crystal & space group & theory & result \\
\hline
tetragonal AgAu$_{14}$Bi & P4/mmm, no. 123 & r2SCAN meta-GGA & imaginary part of the interband dielectric function at 0.5 eV 133; imaginary part of the interband dielectric function at 0.75 eV 70; imaginary part of the interband dielectric function at 1 eV 44; imaginary part of the interband dielectric function at 1.25 eV 26; imaginary part of the interband dielectric function at 1.5 eV 15; imaginary part of the interband dielectric function at 2 eV 8.3 \\
Ca2NiPt2 & Immm & r2SCAN meta-GGA & imaginary part of the interband dielectric function at 3 eV 8.5; imaginary part of the interband dielectric function at 5 eV 7.4 \\
NbWB2 & Amm2 & r2SCAN meta-GGA & imaginary part of the interband dielectric function at 3 eV 15; imaginary part of the interband dielectric function at 5 eV 15 \\
monoclinic Sc$_{2}$NbC$_{2}$ & C2/c, no. 15 & r2SCAN meta-GGA & imaginary part of the interband dielectric function at 3 eV 10; imaginary part of the interband dielectric function at 5 eV 9.8 \\
Zr5Sn3B & P63/mcm & r2SCAN meta-GGA & imaginary part of the interband dielectric function at 0.5 eV 55; imaginary part of the interband dielectric function at 0.75 eV 21; imaginary part of the interband dielectric function at 1 eV 20; imaginary part of the interband dielectric function at 1.25 eV 20; imaginary part of the interband dielectric function at 1.5 eV 16; imaginary part of the interband dielectric function at 2 eV 21 \\
rhombohedral BaAu$_{2}$In & R$\bar{3}$m, no. 166 & r2SCAN meta-GGA & imaginary part of the interband dielectric function at 0.5 eV 57; imaginary part of the interband dielectric function at 0.75 eV 31; imaginary part of the interband dielectric function at 1 eV 18; imaginary part of the interband dielectric function at 1.25 eV 12; imaginary part of the interband dielectric function at 1.5 eV 8.7; imaginary part of the interband dielectric function at 2 eV 7.2 \\
monoclinic La$_{3}$Ir$_{2}$Zn$_{4}$ & C2/m, no. 12 & r2SCAN meta-GGA & imaginary part of the interband dielectric function at 0.5 eV 91; imaginary part of the interband dielectric function at 0.75 eV 62; imaginary part of the interband dielectric function at 1 eV 36; imaginary part of the interband dielectric function at 1.25 eV 27; imaginary part of the interband dielectric function at 1.5 eV 21; imaginary part of the interband dielectric function at 2 eV 14 \\
KRh2SbAs & I4mm & r2SCAN meta-GGA & imaginary part of the interband dielectric function at 0.5 eV 9.5; imaginary part of the interband dielectric function at 0.75 eV 9.8; imaginary part of the interband dielectric function at 1 eV 8.7; imaginary part of the interband dielectric function at 1.25 eV 10; imaginary part of the interband dielectric function at 1.5 eV 8.7; imaginary part of the interband dielectric function at 2 eV 12 \\
tetragonal Pd$_{6}$SnTe$_{2}$ & I4mm, no. 107 & r2SCAN meta-GGA & imaginary part of the interband dielectric function at 3 eV 6.7; imaginary part of the interband dielectric function at 5 eV 6.0 \\
CaAu2Zn3 & P6/mmm & r2SCAN meta-GGA & imaginary part of the interband dielectric function at 3 eV 4.2; imaginary part of the interband dielectric function at 5 eV 5.4 \\
La4PtPSe2 & P2/m & r2SCAN+rVV10 & imaginary part of the interband dielectric function at 3 eV 4.8; imaginary part of the interband dielectric function at 5 eV 6.8 \\
monoclinic Mg$_{2}$InBi & P2$_{1}$/m, no. 11 & r2SCAN+rVV10 & imaginary part of the interband dielectric function at 3 eV 18; imaginary part of the interband dielectric function at 5 eV 3.5 \\